Computed values

## YPt2In (space group P63/mmc)
r²SCAN results
reflectance at 450 nm: 44 %
reflectance at 550 nm: 48 %
reflectance at 633 nm: 55 %
reflectance at 650 nm: 57 %